Calculated properties

| formula | symmetry | case | functional | work function [eV] |
|---|---|---|---|---|
| PtAu | #123 | (101) facet | r2SCAN | 5.51 |